DFT results

Compound; System; Theory; Remark; Ground-state partial charge on Cl from Bader analysis [e]; q_Bader(Cl) with the core hole (hole charge included) [e]; ΔN_Bader of the adsorbate (core-hole state minus ground state, overestimates charge transfer); Spread of the Cl 2p3/2 initial-state shifts across like atoms (highest minus lowest) [eV]
AlN(10-10), with one NH2 on each top Al and one H on each top N; "Cl atom (bonded to Si; accepting an H bond from N; one of 2 alike) of intact adsorbed SiH2Cl2, coverage 1.08 per nm²"; r2SCAN on r2SCAN+rVV10 geometries; partly dissociated, with a bond stretched by over 18%; -0.77; 0.00; 0.16; 0.12